First-principles data

compound  space group  system  method  remark  formation energy E_f [eV]
hexagonal BaCdOSe  P6_3mc  neutral O vacancy, 32-atom host supercell, chemical potentials taken from the elemental phases  r²SCAN  -  3.97
orthorhombic ordered PbS0.875Se0.125  Cmmm  neutral interstitial Pb, 32-atom host supercell, chemical potentials taken from the elemental phases  PET-OMat-S (machine-learned potential)  -  2.61
rhombohedral Y8ZnP3Te4  R-3m  neutral interstitial P, 32-atom host supercell, chemical potentials taken from the elemental phases  HSE06  doubtful: it includes the strain energy of another functional's geometry  -1.14
rhombohedral VTe2H  R3m  neutral vanadium vacancy, 28-atom host supercell, chemical potentials taken from the elemental phases  TM  doubtful: it includes the strain energy of another functional's geometry  4.04
orthorhombic intermetallic Pd3Cu13  Amm2  neutral Cu antisite on the Pd site (next to 11 Cu and 1 Pd), Pd-rich case, periodic cell with 32 atoms  PET-OMAD-S (machine-learned potential)  -  0.43
HfPd2Si2  I4/mmm  neutral Hf vacancy, 25-atom cell, from the pure elements  PBEsol  -  3.10
orthorhombic LuSBr  Pmmn  neutral H at an interstitial site, 24-atom host supercell, chemical potentials taken from the elemental phases  HSE06+D3(BJ)  doubtful: it includes the strain energy of another functional's geometry  2.23
Ba2Mg3Zn  R-3m  neutral Ba vacancy, 24-atom cell, from the pure elements  HSE06  doubtful: it includes the strain energy of another functional's geometry  1.14
trigonal WTi5C4Si2  P3m1  neutral Ti vacancy (site 3 of 5), 48-atom host supercell, chemical potentials taken from the elemental phases  PBEsol  -  5.92
AlB2-type uranium diboride  -  neutral B vacancy, U-rich case, periodic cell with 36 atoms  r²SCAN  -  2.59
trigonal RbFeO6I  P312  neutral interstitial O, 27-atom host supercell, chemical potentials taken from the elemental phases  PBEsol  -  2.99
cubic intermetallic HfCr2  Fd-3m  neutral Cr vacancy, Hf-rich case, periodic cell with 24 atoms  revTPSS  -  3.77
trigonal U2N2Te  P-3m1  neutral U vacancy, 30-atom host supercell, chemical potentials taken from the elemental phases  r²SCAN  doubtful: it includes the strain energy of another functional's geometry  4.50
rhombohedral Ba2Pd6GeAs  R-3m  neutral B at an interstitial site, 30-atom host supercell, chemical potentials taken from the elemental phases  PBEsol  -  1.36
orthorhombic intermetallic Sc6InGa5  Immm  neutral Sc antisite on the Ga site (site 2 of 3), 24-atom host supercell, chemical potentials taken from the elemental phases  WC  doubtful: it includes the strain energy of another functional's geometry  0.73
orthorhombic RbAuZnS2 (rubidium gold zinc sulfide)  Cmme  neutral Au antisite on the S site, 30-atom host supercell, chemical potentials taken from the elemental phases  HSE06  doubtful: it includes the strain energy of another functional's geometry  3.58
trigonal intermetallic GaAl5  P-3m1  neutral Al antisite on the Ga site, Ga-rich case, periodic cell with 24 atoms  MACE-MPA-0 (machine-learned potential)  -  0.00
trigonal Rb2NaRhBr6 (rubidium sodium rhodium bromide)  P-3m1  neutral Rb vacancy, 30-atom host supercell, chemical potentials taken from the elemental phases  SevenNet-0+D3(BJ) (machine-learned potential)  -  3.90
hexagonal Nb4AlGeC2  P-6m2  neutral Nb antisite on the Ge site, 32-atom host supercell, chemical potentials taken from the elemental phases  BEEF-vdW  doubtful: it includes the strain energy of another functional's geometry  1.71
monoclinic TaPtTe5 (tantalum platinum telluride)  P2_1/m  neutral Ta vacancy, 28-atom host supercell, chemical potentials taken from the elemental phases  MACE-MPA-0 (machine-learned potential)  doubtful: it includes the strain energy of another functional's geometry  3.09
LaIrCoSi2  I-4m2  neutral Co vacancy, 25-atom cell, from the pure elements  r²SCAN  -  1.47
triclinic Ta3As (tantalum arsenide)  P1  neutral interstitial As, As-rich case, periodic cell with 32 atoms  HSE06  doubtful: it includes the strain energy of another functional's geometry  3.66
trigonal In5AlN4As2  P3m1  neutral N vacancy (site 1 of 4), 36-atom host supercell, chemical potentials taken from the elemental phases  BEEF-vdW  doubtful: it includes the strain energy of another functional's geometry  0.16
monoclinic LiOsCl6 (lithium osmium chloride)  C2/m  neutral H at an interstitial site, 32-atom host supercell, chemical potentials taken from the elemental phases  LDA  doubtful: it includes the strain energy of another functional's geometry  -0.85
trigonal Cd3Hg3S5Te  P3m1  neutral interstitial Te, 36-atom host supercell, chemical potentials taken from the elemental phases  r2SCAN+D3(BJ)+SOC  doubtful: it includes the strain energy of another functional's geometry  1.32
orthorhombic LiNb2O4 (lithium niobium oxide)  Pnnm  neutral O vacancy (4-fold site), 28-atom host supercell, chemical potentials taken from the elemental phases  r²SCAN  doubtful: it includes the strain energy of another functional's geometry  5.34
orthorhombic Ba4Zn3Ge (barium zinc germanide)  Pmm2  neutral Zn vacancy (site 1 of 3), 32-atom host supercell, chemical potentials taken from the elemental phases  PBEsol  -  0.75
tetragonal intermetallic YSc2Al  P4/mmm  neutral Al antisite on the Sc site, 32-atom host supercell, chemical potentials taken from the elemental phases  r2SCAN+rVV10  -  -0.54
hexagonal intermetallic AgCu6In  P-6m2  neutral Cu vacancy (site 2 of 2), 24-atom host supercell, chemical potentials taken from the elemental phases  PBEsol  -  0.78
tetragonal Ba2Au3Sn4Ge (barium gold tin germanide)  P-4m2  neutral Au vacancy (4-fold site), 30-atom host supercell, chemical potentials taken from the elemental phases  r2SCAN+D3(BJ)+SOC  doubtful: it includes the strain energy of another functional's geometry  1.09
monoclinic Pb6SnSe4Te3  Cm  neutral Pb vacancy (site 1 of 6), 42-atom host supercell, chemical potentials taken from the elemental phases  r²SCAN  -  1.99
tetragonal intermetallic CaMn4Al8  I4/mmm  neutral Al antisite on the Mn site, 26-atom host supercell, chemical potentials taken from the elemental phases  PBEsol  not the ground state; doubtful  0.07